Computed values

electron-impact cracking of TaF5(CO) gas to TaF4(CO)⁺ + F + 2e⁻ by r2SCAN-D4//ωB97X-D3(BJ) (remark: not checked against measurements) -> thermochemical threshold energy at 0 K 13.23 eV
AlH2(MeCp) adsorbed on Al/Sc-terminated Al3Sc(111) by detailed balance with unit sticking on rev-vdW-DF2 (remark: this method missed its lab check on binding energies; some starts fell apart, so it may be short-lived) -> log10 of the desorption rate constant in s⁻¹ (200 °C) -0.5, log10 of the desorption rate constant in s⁻¹ (300 °C) 2.7, log10 of the desorption rate constant in s⁻¹ (400 °C) 4.9
clean (111) facet of Cu, bis(cyclopentadienyl)ruthenium adsorbed on a full inhibitor layer of aniline (bound by aniline → C6H6N* + ½ H2; 5.4 per nm²), less one molecule per cell,, simulation cell cross-section 1.48 nm² by transition-state theory on optB88-vdW//r2SCAN+rVV10 (remark: not checked against measurements; with estimated vibrations) -> Arrhenius activation energy of molecular desorption (250 °C) 0.63 eV, log10 of the rate constant of molecular desorption in s⁻¹ (150 °C) 8.8, log10 of the rate constant of molecular desorption in s⁻¹ (250 °C) 10.2, log10 of the rate constant of molecular desorption in s⁻¹ (350 °C) 11.2
gaseous CHCl=CHCl, name: (Z)-1,2-dichloroethylene by B2GP-PLYP-D3(BJ)//ωB97X-D3(BJ) (remark: not checked against measurements) -> adiabatic electron affinity (the anion is much stretched) 0.05 eV, anion vertical detachment energy (the anion is much stretched) 2.61 eV
displacement of 2 H2O from [Ni(H2O)6]²⁺(aq) by NO2⁻(aq) to form [Ni(NO2)(H2O)4]⁺(aq), ligand, in any protonation state: nitrite by PBE0-D3(BJ)/SMD//B3LYP-D4 with 12 explicit outer waters (remark: the same calculation in ωB97M-V/SMD missed its lab check; the method's mean absolute error on like measurements is 2.2 log units) -> log10 of the binding constant at 25 °C 3.6
(001) SrTiO3/BaTiO3 perovskite SL, 2 and 2 cation planes in turn, stress-free, space group Cm, pseudocubic axes a ≤ b by PBEsol on r2SCAN+rVV10 geometries (remark: not checked against measurements) -> mean Born effective charge of Ti along a 6.70 e, mean Born effective charge of Ti along b 6.70 e, mean Born effective charge of Ti along c 6.50 e, mean Born effective charge of O along a -3.12 e, mean Born effective charge of O along b -3.12 e, mean Born effective charge of O along c -3.06 e
amorphous In-Ga-Zn-O (In:Ga:Zn = 3:2:1), O atom (bonded to 2 In and 1 Ga; 3.21 Å from the defect) at interstitial H (charge -1; as a hydroxyl; nearest metals Ga at 2.4 Å, In at 2.8 Å, In at 2.9 Å, In at 3.1 Å and Ga at 3.1 Å) by r2SCAN (remark: not checked against measurements; a learned potential made the glass; metals trap two of the electrons, and in HSE06 such forms are almost never as stable as charge +1; includes a lasting rearrangement of the glass; without the cell's charged background, about 0.2 eV higher per unit of positive charge; with the core hole its sign may differ) -> initial-state O 1s binding-energy shift (relative to its element's mean in the defect-free film) 0.05 eV, initial-state O 1s binding-energy shift (relative to the same atom without the defect) 0.00 eV
aqueous Si-N scission with H3PO4 as the etching species (Si(CH3)2(NH2)-NHSiH3 cluster for SiCN), 3 additional explicit H₂O, etchant at 1 mol L⁻¹, associative reaction path by PBE0-D3(BJ)/SMD//B3LYP-D4 (remark: this method missed its lab check; the change with temperature is unreliable; ωB97M-V's Si-N barriers are far below those from measured etch rates) -> log10 of the Eyring rate per bond in s⁻¹ (80 °C, 1 mol/L of etchant) 7.2, log10 of the Eyring rate per bond in s⁻¹ (160 °C, 1 mol/L of etchant) 8.0
monoclinic HfO2, In_Hf center, defect charge -1, concentration 1e20 cm⁻³, carrier-phonon scattering not included by r2SCAN + T-matrix and Boltzmann transport (remark: this method missed its lab check on dopants that give free carriers; the host's anharmonic force constants fit less well than usual) -> mean phonon-defect scattering rate from the mass change alone (1.5 THz) 0.15 ns⁻¹, mean phonon-defect scattering rate from the mass change alone (2 THz) 0.53 ns⁻¹, mean phonon-defect scattering rate from the mass change alone (3 THz) 3.9 ns⁻¹, mean phonon-defect scattering rate from the mass change alone (4 THz) 16 ns⁻¹, mean phonon-defect scattering rate from the mass change alone (6 THz) 26 ns⁻¹, mean phonon-defect scattering rate from the mass change alone (8 THz) 37 ns⁻¹
Ti(CH3NCH2)* → Ti* + CH3NCH2* on the Si/Ti-terminated (0001) surface of Ti5Si3 by harmonic transition-state theory on r2SCAN+rVV10//rev-vdW-DF2 (remark: the same calculation in rev-vdW-DF2 missed its lab check on barriers; run without spin, with rev-vdW-DF2's change with spin added; the program warned about an electronic state) -> log10 of the backward rate constant in s⁻¹ (300 °C, per site at unit coverages) 9.4
native-oxide model for ruthenium consisting of a disordered RuO2 layer on Ru(0001) with 3.8 OH per square nanometre, inhibitor layer of bis(dimethylamino)dimethylsilane (bound by SiMe2(NMe2)2 + H* → SiC4H12N* + C2H7N), simulation cell cross-section 1.57 nm² by optB88-vdW//r2SCAN+rVV10 (remark: r2SCAN+rVV10 missed its lab check on layers' densities and losses; its electronic state is in doubt; one patch of a glass that a learned potential made) -> reaction energy per added molecule (from 0 to 0.6 per nm²) -1.38 eV, reaction energy per added molecule (from 0.6 to 1.3 per nm²) -1.37 eV, reaction energy per added molecule (from 1.3 to 1.9 per nm²) -1.00 eV, reaction energy per added molecule (from 1.9 to 2.5 per nm²) -0.29 eV
SiCl4 on GaN(10-10) with every top Ga capped by one NH2 and every top N capped by one H, non-dissociative adsorption, θ = 1.01 nm⁻² by ωB97M-V//r2SCAN+rVV10 (remark: not checked against measurements; at best metastable, as a reacted form is lower in r2SCAN+rVV10) -> adsorption energy (negative if bound) -1.25 eV
the sublimation Al2(C5H9O2)2(Et)4(s) → Al2(C5H9O2)2(Et)4(g) (C5H9O2 has SMILES [O-]CC1CCCO1), molecular crystal, space group P21/c, 4 formula units per primitive cell by r2SCAN-D4//rev-vdW-DF2 (remark: the same calculation in rev-vdW-DF2 missed its lab check on differences between like compounds) -> static sublimation energy (no vibrations) 138.3 kJ/mol, sublimation enthalpy at 298 K (estimated as the static energy minus 2RT) 133.3 kJ/mol, D4 dispersion part of the static sublimation energy 83.0 kJ/mol
a-Ga-Zn-O (cation ratio Ga:Zn = 1:1), O atom (bonded to 3 Ga; 2.94 Å from the defect) at an O vacancy (charge 0; the missing O was bonded to 3 Ga; nearest metals Ga at 1.5 Å, Ga at 1.7 Å, Ga at 2.7 Å, Zn at 3.1 Å and Zn at 3.2 Å) by r2SCAN (remark: such values missed their lab check; a learned potential made the glass) -> quadrupole coupling C_Q of ¹⁷O 3.61 MHz, field-gradient asymmetry η 0.43
clean (110) facet of Mo, (diisopropylamino)silane adsorbed on a full inhibitor layer of aniline (bound by aniline → C6H6N* + ½ H2; 2.6 per nm²), less one molecule per cell,, surface cell area 1.54 nm², p = 10 Pa by transition-state theory on optB88-vdW//r2SCAN+rVV10 (remark: not checked against measurements; with estimated vibrations) -> log10 of the equilibrium fractional coverage by the intact molecule, ignoring reactions (250 °C) 0.0
thermal ALD of Rh on Rh(111) from [RhCl(CO)2]2, then O2, then CH3OH, doses: 10 Pa for 2 s then 100 Pa for 10 s then 100 Pa for 10 s, with 5 s purges by a mean-field microkinetic model on r2SCAN+rVV10//rev-vdW-DF2 (worse than guessing on published processes) (remark: this model missed its lab check; the model has no sink for the precursor's carbon, so any that stays limits growth; the slab's lower magnetic state isn't used; near this end, growth may be false, as it's under a layer whose volatility is assumed) -> lowest temperature of the ALD window (scanned from 50 to 400 °C) 250 °C
alpha-quartz O2Si, Cd_Si center by r2SCAN with HSE06 band edges + a polaron self-interaction correction (remark: an unsure finite-size correction) -> zero phonon line (electron capture at charge -1) 3.50 eV, relaxation energy (electron capture at charge -1) 1.54 eV, mean phonon energy (electron capture at charge -1) 81 meV, classical barrier to nonradiative capture (electron capture at charge -1) 0.63 eV, emission width at 300 K (electron capture at charge -1) 0.87 eV
gas-phase dissociation GeHMeCl → GeHCl + CH3 by ωB97M-V//ωB97X-D3(BJ) (remark: not checked against measurements) -> bond dissociation energy at 0 K 1.72 eV
amorphous In-Ga oxide (In:Ga = 2:1), O atom (neighbours Ga at 1.81 Å (which has 4 O), In at 2.13 Å (5 O), In at 2.15 Å (7 O); 2.25 Å from the defect) at an O vacancy (charge +2; the missing O was bonded to 2 In and 2 Ga; nearest metals Ga at 2.2 Å, In at 2.6 Å, In at 2.7 Å, Ga at 2.7 Å and Ga at 3.4 Å) by HSE06 ΔSCF on r2SCAN geometries (remark: not checked against measurements; a learned potential made the glass; without the cell's charged background, about 0.2 eV higher per unit of positive charge) -> core-level O 1s binding-energy shift (relative to its element's mean in the defect-free film) 0.11 eV
Si(110) surface with Cl termination, neutral Al atom on Si's site, periodic surface cell, 1.25 nm² by r2SCAN+rVV10 (remark: includes the strain of a crowded layer) -> mean length of the Al atom's bonds to the host (in the top atomic layer) 2.48 Å, mean length of the Al atom's bonds to the host (in the second atomic layer) 2.43 Å, mean length of the Al atom's bonds to the host (in the third atomic layer) 2.43 Å, mean length of the Al atom's bonds to the host (in the fourth atomic layer) 2.42 Å, mean length of the Al atom's bonds to the host (in the sixth atomic layer) 2.42 Å, mean length of the Al atom's bonds to the host (in the top atomic layer, without that site's Cl) 2.38 Å
gas-phase reaction BH2(OMe) → BH(OMe) + H by r2SCAN-D4//PBE0-D3(BJ) (remark: not checked against measurements) -> bond dissociation enthalpy at 298 K 415.1 kJ/mol
Al-terminated CsCl-type NiAl(100) roughened by a half-monolayer strip of its own atoms between two straight steps, step spacing ≈ 14.3 Å, surface cell area 82 Å² by r2SCAN (remark: not checked against measurements) -> fraction of reflected electrons that keep their in-plane wavevector 0.36, fraction of electrons reflected into another band 0.09
amorphous phase of InGaZnO4 (270 K/ps quench), O atom (neighbours Ga at 1.87 Å (which has 4 O), Ga at 2.04 Å (5 O), Zn at 2.24 Å (5 O), In at 2.25 Å (6 O), Zn at 2.48 Å (3 O); 3.72 Å from the defect) at an O vacancy (charge 0; the missing O was bonded to 1 In and 2 Zn; nearest metals Zn at 1.4 Å, In at 1.7 Å, Zn at 1.8 Å, In at 3.2 Å and Zn at 3.5 Å), 1 eV broadening applied, energy calibrant: measured ZnO peak by LAK with a full core hole on r2SCAN geometries (remark: not checked against measurements; a learned potential made the glass; the structure isn't a minimum in HSE06) -> peak cross-section of the O K-edge absorption (1st of 2 peaks) 1.03 Mb, peak cross-section of the O K-edge absorption (2nd of 2 peaks) 0.89 Mb
Ge(100)-(2×1):Cl with one Cl on each dimer atom, etch step (*Ge)GeCl3 + H(g) → *Ge• + GeHCl3(g) (H• breaking the last Ge-Ge back bond; once the site has reacted with 2 Cl2), 1.28 nm^2 surface supercell by transition-state theory on RPBE//r2SCAN+rVV10 (remark: r2SCAN+rVV10 missed its lab check on barriers; includes the strain of a crowded layer; semilocal DFT tends to lower or remove radicals' barriers) -> log10 of the rate of crossing the barrier in s⁻¹ (from the gas at 1 Torr, per free site, 25 °C) -2.3, log10 of the rate of crossing the barrier in s⁻¹ (from the gas at 1 Torr, per free site, 250 °C) 0.9, log10 of the rate of crossing the barrier in s⁻¹ (from the gas at 1 Torr, per free site, 600 °C) 2.6
Si-I, nearest-neighbor Sn_Si–Pt_Si pair, total magnetic moment 0 μB for q = +2 and 1 μB for q = +1 by HSE06 (remark: such energies were too low in their lab check) -> vertical emission energy if radiative (electron capture at charge +2) 0.95 eV, vertical photoionization energy (hole release from charge +2) 0.19 eV
aqueous half-reaction [CoF4(H2O)2]⁻ + e⁻ ⇌ [CoF4]²⁻ + 2 H2O by ωB97M-V/SMD//B3LYP-D4 with no outer waters and a literature proton hydration energy (remark: this method missed its lab check; the method's mean absolute error on like measurements is 0.49 V) -> standard reduction potential vs SHE 1.38 V
corundum (Al2O3), Re_Al center, at the chemical-potential limit giving the lowest formation energy, Δμ(Re) = 0 eV, Δμ(Al) = -4.57 eV (elemental references) by r2SCAN with HSE06 band edges (remark: an unsure finite-size correction; not checked against measurements) -> formation energy with Fermi level at valence band top (charge +4) -5.45 eV, formation energy with Fermi level at valence band top (charge +3) -4.72 eV
a free-standing (010) film of 5 cation layers cut from monoclinic (P21/c) ZrO2, bare by HSE06 on r2SCAN+rVV10 geometries (remark: not checked against measurements; it may have no barrier to the lower form; only metastable; the k-mesh can miss a band edge) -> electron affinity (from the bulk band edge, face with the higher vacuum level) 3.62 eV, electron affinity (from the bulk band edge, face with the lower vacuum level) 3.49 eV
bare (100) face of TiN, reaction Mo(PhEt)2 → C16H19Mo* + H* (by C-H scission, on the surface's metal atoms; Mo(PhEt)2 = bis(ethylbenzene)molybdenum) at a full inhibitor layer of butanethiol (bound by BuSH → C4H9S* + ½ H2; 5.6 per nm²), less one molecule per cell,, simulation cell cross-section 1.78 nm² by rev-vdW-DF2//r2SCAN+rVV10 (remark: not checked against measurements; a structure isn't fully relaxed; from a constrained structure, not a true saddle; its electronic state is in doubt; the reference layer relaxed to a lower form) -> activation barrier (from the adsorbed state) 3.67 eV
bare Ru(0001), reaction C2H5S* + H2O → EtSH + OH* at a full inhibitor layer of ethanethiol (bound by EtSH → C2H5S* + ½ H2; 6.3 per nm²), 1.57 nm² cell, gas at 10 Pa by transition-state theory on rev-vdW-DF2//r2SCAN+rVV10 (remark: r2SCAN+rVV10 missed its lab check on layers' densities and losses; no saddle was found) -> log10 of the reaction probability per collision (250 °C) -11.7
reaction TiBr4* + H* → TiBr3* + HBr* on Si/Ti-terminated C54-TiSi2(131) (axes a < b < c) by rev-vdW-DF2 (remark: this method missed its lab check; probably too high; only an estimate, as no saddle converged) -> activation barrier from the separately adsorbed reactants 1.33 eV
Br in place of one Ir atom 1.8 Å below the Ir(100) surface, Br relaxes off the site by BEEF-vdW on rescaled rev-vdW-DF2 geometries (remark: the same calculation in rev-vdW-DF2 missed its lab check on pure metals; the real surface reconstructs, unlike this one; metastable, as the impurity lies over 1 eV lower away from the site) -> substitution energy (Br taken from gaseous HBr minus ½ H2, Ir returned to solid Ir) 4.05 eV, segregation energy (from the like site 3.8 Å deep, negative if this site is favored) -0.87 eV